Computed values

YCo3B2 in P6/mmm (at 5 GPa) was studied in WC, where its density of states within about 0.2 eV of the Fermi energy equals 0.519 states/eV per atom.
ordered InP$_{0.2}$Sb$_{0.8}$ in R3m, no. 160 was studied in optB86b-vdW, where its density of states within about 0.2 eV of the Fermi energy equals 0.050 states/eV per atom.
Within optB86b-vdW, Ca$_2$N$_2$F in C2/c, no. 15 (+2% biaxial strain parallel to (001), zero out-of-plane strain) is found to have a density of states within about 0.2 eV of the Fermi energy of 0.297 states/eV per atom.
Within PBEsol, CoGe$_2$ in Pnnm, no. 58 is found to have a density of states within about 0.2 eV of the Fermi energy of 0.522 states/eV per atom.
Within rVV10, PbSnGa$_2$Se$_2$ in R3m, no. 160 is found to have a density of states within about 0.2 eV of the Fermi energy of 0.291 states/eV per atom, a c$_{11}$ of 62.36 GPa, a c$_{12}$ of 26.77 GPa, a c$_{13}$ of 16.89 GPa, a c$_{33}$ of 56.17 GPa and a c$_{44}$ of 8.33 GPa.
Within r²SCAN, Ga$_4$NPAs$_2$ in P-42m, no. 111 is found to have a density of states within about 0.2 eV of the Fermi energy of 0.052 states/eV per atom.
Within vdW-DF3-opt1, Ga$_2$Ru$_2$YB in P4/mmm, no. 123 is found to have a density of states within about 0.2 eV of the Fermi energy of 0.334 states/eV per atom.
Within HISS, NiIr$_5$ in P4/mmm, no. 123 is found to have a density of states within about 0.2 eV of the Fermi energy of 0.592 states/eV per atom.
Al$_4$IrNi$_2$Co in Pmmm, no. 47 was studied in SOGGA, where its density of states within about 0.2 eV of the Fermi energy equals 0.451 states/eV per atom.
Within OFR2, CaAlNi4 in F-43m is found to have a density of states within about 0.2 eV of the Fermi energy of 0.725 states/eV per atom.
Within r²SCAN-L, Bi$_2$SnPd in Cmmm, no. 65 is found to have a density of states within about 0.2 eV of the Fermi energy of 0.605 states/eV per atom.
BaPtGa3 in I4mm was studied in HSE12s, where its density of states within about 0.2 eV of the Fermi energy equals 0.415 states/eV per atom.
SnNi in P6$_3$/mmc, no. 194 (+1.5% [0001] uniaxial strain) was studied in LDA (VWN), where its density of states within about 0.2 eV of the Fermi energy equals 0.540 states/eV per atom and its ⟨v$_F$⟩ equals 6.807 10⁵ m/s.
Hf$_2$S$_2$SeTe in P3m1, no. 156 was studied in LDA, where its density of states within about 0.2 eV of the Fermi energy equals 0.234 states/eV per atom.
GeSb$_3$ in R-3m, no. 166 was studied in SOGGA (remark: doubtful: it relaxed to a cell whose proportions differ from the given one's by over 8%), where its density of states within about 0.2 eV of the Fermi energy equals 0.384 states/eV per atom.
Within PBEsol, HfY$_2$C$_3$ in I4/mmm, no. 139 is found to have a density of states within about 0.2 eV of the Fermi energy of 0.619 states/eV per atom, a Voigt–Reuss–Hill shear modulus of 90.83 GPa, a Hill-averaged Young's modulus of 228.5 GPa, a c$_{11}$ of 283.1 GPa, a c$_{12}$ of 105.2 GPa and a c$_{13}$ of 84.33 GPa.
PdPt2Bi2 in R-3m (+2% biaxial strain in the (0001) plane, other dimensions held) was studied in PBEsol, where its density of states within about 0.2 eV of the Fermi energy equals 0.451 states/eV per atom, its elastic strain energy equals 13.97 meV per atom and its average in-plane stress (σ$_{xx}$ + σ$_{yy}$)/2 (tensile > 0) equals 5.050 GPa.
GaCu$_2$Si in P4/mmm, no. 123 was studied in SCAN+rVV10, where its density of states within about 0.2 eV of the Fermi energy equals 0.323 states/eV per atom.
trigonal VReS₃Te in #156 (lattice parameters set to MoReS₃Te values) was studied in LDA, where its density of states within about 0.2 eV of the Fermi energy equals 0.864 states/eV per atom and its maximum site-projected spin moment equals 0.001 μ_B.
ordered Ba$_{0.5}$Sr$_{0.5}$Mg$_2$ in F-43m, no. 216 was studied in LDA, where its density of states within about 0.2 eV of the Fermi energy equals 0.891 states/eV per atom.
Within vdW-DF2, GaNi$_2$Sc$_2$ in Immm, no. 71 is found to have a density of states within about 0.2 eV of the Fermi energy of 0.772 states/eV per atom.
HfTaInAl in P4mm was studied in LDA, where its density of states within about 0.2 eV of the Fermi energy equals 0.499 states/eV per atom.
Ni$_2$AgMo in Pmm2, no. 25 (using the MoRuNi$_2$ cell parameters) was studied in revTPSS, where its density of states within about 0.2 eV of the Fermi energy equals 1.113 states/eV per atom and its ⟨v$_F$⟩ equals 2.245 10⁵ m/s.
LaScS2 in R3m was studied in HSE06, where its density of states within about 0.2 eV of the Fermi energy equals 0.225 states/eV per atom.